Computed values

At the rev-vdW-DF2 level, CaPtSi3 in I4mm shows a D(E) averaged from about 0.4 eV below to about 0.4 eV above EF of 0.288 states/eV per atom. At the DFT (LDA) level, Zn substituting for Cu (6-fold site) in Ti4Cu2O in F-43m (1 in 8) shows a D(E) averaged from about 0.4 eV below to about 0.4 eV above EF of 1.029 states/eV per atom. At the revTPSS level, Ag3Sb in Pmm2 shows a D(E) averaged from about 0.4 eV below to about 0.4 eV above EF of 0.293 states/eV per atom. According to DFT (LDA), tetragonal SiAl2 in I4/mmm has a D(E) averaged from about 0.4 eV below to about 0.4 eV above EF of 0.390 states/eV per atom. At the DFT (LDA) level, Cr3Si-type Nb3Rh shows a D(E) averaged from about 0.4 eV below to about 0.4 eV above EF of 0.919 states/eV per atom. At the vdW-DF-cx level, an Al-on-Sn substitution in rhombohedral SnGe9 in R3m (1 in 4) shows a D(E) averaged from about 0.4 eV below to about 0.4 eV above EF of 0.080 states/eV per atom. At the DFT-PBEsol level, rhombohedral Ga2Al5 in R-3m shows a D(E) averaged from about 0.4 eV below to about 0.4 eV above EF of 0.407 states/eV per atom. According to DFT-PBE, IrPd3 in Pm-3m has a D(E) averaged from about 0.4 eV below to about 0.4 eV above EF of 1.520 states/eV per atom, a highest zone-center phonon frequency of the computed cell of 218.6 cm-1, a free-carrier plasma energy averaged over all directions of 7.511 eV, a ρ0λ averaged over transport directions of 4.598 10⁻¹⁶ Ω m², a ΔH_mix from the Fm-3m end members Pd and Ir of 139.8 meV/atom and a Voigt–Reuss–Hill shear modulus of 82.97 GPa. At the WC level, orthorhombic Sr3CuFe2O6 in Pmmm shows a D(E) averaged from about 0.4 eV below to about 0.4 eV above EF of 0.299 states/eV per atom, a spin polarization near EF of -59.37 % and a maximum site-projected spin moment of 2.427 μB. At the TPSS level, a neutral vacant Se site (next to 3 Ta) in trigonal TaWS2Se2 in P3m1 (24-atom cell) shows a D(E) averaged from about 0.4 eV below to about 0.4 eV above EF of 0.200 states/eV per atom. At the DFT-PBEsol level, a neutral vacant Pt site in B2 PtAl in Pm-3m (32-atom cell) shows a D(E) averaged from about 0.4 eV below to about 0.4 eV above EF of 0.364 states/eV per atom. According to DFT-PBEsol, a Ta-on-Ti substitution (site 2 of 2) in rhombohedral WTi3C4 in R-3m (1 in 12) has a D(E) averaged from about 0.4 eV below to about 0.4 eV above EF of 0.305 states/eV per atom. According to DFT (LDA), CuInSnO4 in Imma has a D(E) averaged from about 0.4 eV below to about 0.4 eV above EF of 0.226 states/eV per atom and a maximum site-projected spin moment of 0.002 μB. According to DFT-r2SCAN, a Ge-on-Sn substitution in cubic Cu3Sn4O12 in Im-3 (25% Ge) has a D(E) averaged from about 0.4 eV below to about 0.4 eV above EF of 0.229 states/eV per atom, a spin polarization near EF of 88.39 %, a total spin moment per cell of 1 μB and a maximum site-projected spin moment of 0.227 μB. At the vdW-DF-C09 level, a neutral vacant Li site in tetragonal LiFeP in P4/nmm (24-atom cell) shows a D(E) averaged from about 0.4 eV below to about 0.4 eV above EF of 0.711 states/eV per atom. At the DFT-PBE level, V substituting for Nb in TaNbRu5Co in Immm (1 in 4) shows a D(E) averaged from about 0.4 eV below to about 0.4 eV above EF of 1.121 states/eV per atom. At the DFT-r2SCAN level, a neutral H interstitial in HfTaNbC3 in P3m1 (24-atom cell) shows a D(E) averaged from about 0.4 eV below to about 0.4 eV above EF of 0.247 states/eV per atom. According to r²SCAN+SOC, a Ga-on-B substitution in tetragonal Mo3B2 in P4/mbm (1 in 12) has a D(E) averaged from about 0.4 eV below to about 0.4 eV above EF of 0.503 states/eV per atom. At the DFT-PBEsol level, neutral antisite Zr on the Sn sublattice in A15 Zr3Sn (32-atom cell) shows a D(E) averaged from about 0.4 eV below to about 0.4 eV above EF of 1.190 states/eV per atom. According to DFT-PBEsol, a neutral vacant W site (site 2 of 2) in monoclinic W3MoSi8 in P2/m (24-atom cell) has a D(E) averaged from about 0.4 eV below to about 0.4 eV above EF of 0.111 states/eV per atom. According to PBE+rVV10L, orthorhombic NbSnS2Se2 in Pmm2 has a D(E) averaged from about 0.4 eV below to about 0.4 eV above EF of 0.331 states/eV per atom. At the DFT-PBEsol level, the (11-20) 9R Li surface (6.1 Å film) shows a D(E) averaged from about 0.4 eV below to about 0.4 eV above EF of 0.575 states/eV per atom. At the rev-vdW-DF2 level, an As-on-Te substitution (next to 3 Pt) in rhombohedral PdPtTe2 in R3m (12.5% As) shows a D(E) averaged from about 0.4 eV below to about 0.4 eV above EF of 0.501 states/eV per atom. According to DFT-PBEsol, rhombohedral Na2Li4InSb in R-3m has a D(E) averaged from about 0.4 eV below to about 0.4 eV above EF of 0.324 states/eV per atom. According to DFT-PBEsol, an Al-on-In substitution in hexagonal InAu2Bi in P-6m2 (1 in 8) (remark: doubtful) has a D(E) averaged from about 0.4 eV below to about 0.4 eV above EF of 0.351 states/eV per atom. According to DFT (LDA), a neutral Se vacancy in Ti2S3Se in P3m1 (24-atom cell) (remark: doubtful: the average over energy may be far from the value at the Fermi level itself, and can even change the other way) has a D(E) averaged from about 0.4 eV below to about 0.4 eV above EF of 0.469 states/eV per atom. According to DFT (LDA), an O-on-F substitution in orthorhombic KWN2F in Pmmm (1 in 6) has a D(E) averaged from about 0.4 eV below to about 0.4 eV above EF of 0.267 states/eV per atom. According to DFT-PBEsol, a neutral vacant Ga site (site 2 of 4) in trigonal Ga2AlN2P in P3m1 (36-atom cell) (remark: doubtful) has a D(E) averaged from about 0.4 eV below to about 0.4 eV above EF of 0.159 states/eV per atom. At the DFT-r2SCAN level, a neutral vacant Hf site in tetragonal Hf2Ge in I4/mcm (24-atom cell) shows a D(E) averaged from about 0.4 eV below to about 0.4 eV above EF of 0.590 states/eV per atom. At the DFT-r2SCAN level, a Sc-on-Zr substitution in rhombohedral Zr3CN in R-3 (1 in 18) shows a D(E) averaged from about 0.4 eV below to about 0.4 eV above EF of 0.584 states/eV per atom. At the DFT (LDA) level, tetragonal ScZn2 in I4_1/amd shows a D(E) averaged from about 0.4 eV below to about 0.4 eV above EF of 0.653 states/eV per atom. At the DFT-PBEsol level, a Sc-on-Hf substitution in trigonal HfNbAlC in P-3m1 (1 in 8) shows a D(E) averaged from about 0.4 eV below to about 0.4 eV above EF of 0.360 states/eV per atom.